Simulation summary

crystal & symmetry & system & theory & remark & result \\
\hline
intermetallic ThAl & Cmcm & - & r2SCAN & - & near-Fermi-level density of states (DOS, window half-width ≈ 0.2 eV) 0.941 states/eV per atom; avg. Fermi velocity vF 3.662 10⁵ m/s \\
YInSi2O7 & C2 & -1% uniaxial strain along [001] & PET-OMat-S (machine-learned potential) & - & E(ε) − E(0) 0.491 meV per atom; axial stress under uniaxial loading (tensile positive) -1.202 GPa \\
WO2Se & P4/mmm & - & PET-OMat-S (machine-learned potential) & - & wavenumber of the lowest-lying optical phonon at the Brillouin zone centre (negative if imaginary) -188.5 1/cm \\
ZnSe (zinc selenide) & Fm-3m & - & WC & - & near-Fermi-level density of states (DOS, window half-width ≈ 0.2 eV) 0.280 states/eV per atom; avg. Fermi velocity vF 5.288 10⁵ m/s \\
Sr2Ge2As3Cl3 & Cm & - & MACE-MPA-0 (machine-learned potential) & doubtful: it relaxed to a cell whose proportions differ from the given one's by over 8%; without LO-TO splitting & highest Γ-point phonon frequency 232 1/cm \\
SnIn2Te4 (tin indium telluride) & - & 2D form & r2SCAN & - & work function Φ 5.04 eV \\
WMoTe4 (tungsten molybdenum telluride) & Cm & at 4 GPa & PBE+D3(BJ) & without LO-TO splitting & highest Γ-point phonon frequency 284 1/cm \\
NaGdSSe & R3m & +3% biaxial strain in the (0001) plane & PBE & - & maximum site-projected spin moment 6.925 Bohr magnetons \\